crystal & system & theory & remark & result \\
\hline
cubic GaAs & pair made of a zinc substitutional on gallium and gallium on the arsenic site, charge -1, atom: Zn with 3 As at 2.39 Å and 1 Ga at 3.07 Å, part of the defect & r²SCAN & - & Zn Bader charge q (ground state) 0.49 e \\
fluorinated wurtzite ZnO(10-10), with 11.9 F per nm² & surface Zn atom (bonded to 2 F and O, and to Cl of the adsorbate; 1.3 Å below the adsorbate-free surface's top heavy atom) beside reacted HCl (split into Cl (on Zn) and H (on O)), coverage 0.75 per nm² & r2SCAN on r2SCAN+rVV10 geometries & the surface is metastable, as it has a lower form; other products may be lower & ground-state QTAIM charge of Zn 1.35 e; Zn Bader charge (core-hole state, incl. hole charge) 1.93 e \\